## Sr adatom on suspended single-layer 1H-MoS₂ with a single Re_Mo substitution, as adsorbed
r2SCAN+rVV10 results
Bader partial charge of strontium: 1.57 e
local magnetic moment on the Sr atom from Hirshfeld partitioning: 0.01 μ_B
total spin magnetic moment: 1 μ_B
minimum Sr–S separation: 2.76 angstrom
minimum Sr–Mo separation: 3.50 angstrom